formula	symmetry	system	method	remark	quadrupole coupling eQVzz/h of ⁹⁹Tc [MHz]	field-gradient asymmetry η
bixbyite In2O3	Ia-3	Tc on In's site, charge +2, spin 1, on the In site with 6 O at a mean 2.19 Å, about C2 symmetry, nucleus: Tc with 6 O at 1.90 to 2.13 Å, part of the defect and with the most spin	hybrid DFT (HSE06)	not checked against measurements	41.3	0.05